When a hexagonal wurtzite Al0.67Sc0.33N(0001) slab between the Ti-terminated (111) surfaces of two TiN electrodes shorted together (8 cation planes thick, ordered alloy with zigzag chains of the rarer cation, rock-salt TiN strained to fit the film, abrupt single-domain model, polarized from bottom to top, with one added N atom in the bottom electrode, one per 55 Å², neutral cell) is calculated with LDA on r2SCAN+rVV10 geometries (remark: not checked against measurements; the electrode is strained by up to 5.6%; an electrode reconstructed; the added atom left the layer that it was put in), the raw formation energy of an added N atom with respect to N2 at 0 K is 4.84 eV.